First-principles data

Formula  System  Functional  Remark  Result
Si(100)-(2×1), with one H on each dimer atom  band of the rock of CH3 bonded to Al (the 3rd highest in wavenumber of 3 such; one mode per cell) at the reacting site after the step Si-H* + AlMe3 → Si-AlMe2* + CH4, 1.2 nm² cell  r2SCAN+rVV10  the product may have lower forms  ν̃_harm 529 cm-1; harmonic freq. (deuterated, H → D) 397 cm-1
α-quartz silica  pair made of the Cu interstitial and a C substitutional on Si, charge +1, C2 symmetry, local vibrational mode: the 2nd highest of 4, in a phonon gap  RPBE at r2SCAN's lattice  its lab check passed, but had no case like this; the structure may be metastable in r2SCAN  ν_harm 927 cm-1
β-Si3N4(0001) covered with NH2 (6.0 nm⁻²) and NH (6.0 nm⁻²)  band of the N-H stretch of weakly hydrogen-bonded NH bonded to two Si (one mode per cell) at the reacting site before the step N-HfCl3* + NH3 → N-HfCl2(NH2)* + HCl (earlier: HfCl4 binds at N-H and loses Cl as HCl), 1.5 nm² surface cell  rev-vdW-DF2  such values missed their lab check in r2SCAN+rVV10  ν̃_harm 3240 cm-1
(-111) facet of monoclinic HfO2 hydroxylated to 2.3 terminal and 2.3 bridging OH sites per nm²  band of the skeletal bend at Hf bonded to seven O (mixed with the Mo-C stretch of C bonded to Mo and O; one mode per cell) at the reacting site after the step Mo(CO)6 → Mo(CO)5* + CO, 1.3 nm² surface cell  PBEsol  such values missed their lab check in r2SCAN+rVV10; the product may have lower forms  ν̃_harm 466 cm-1